DFT results

KLuFe6O8 [R-3] by PBE+U -> largest on-site spin moment 3.740 μ_B
LuBi2O4Cl [P4/mmm], -1% biaxial strain in the (001) plane by DFT (PBE) -> strain energy per atom 2.833 meV/atom, average in-plane normal stress (+ tensile, − compressive) -2.505 GPa